DFT results

## 4H-carborundum (No. 186), pair made of boron at the silicon position and vanadium at the silicon position, 4H polytype, charge -1, spin 1/2, on the hexagonal site of Si and the quasi-cubic site of Si, about C1 symmetry, nucleus: Si with 4 C at 1.88 to 1.90 Å, 3.01 Å from the atom with the most spin
HSE06 results
remark: the isotropic part lacks core polarization
A_iso(²⁹Si): -22.0 MHz
²⁹Si anisotropic HFCC A_aniso (A∥ = A_iso + 2A_aniso): -1.16 MHz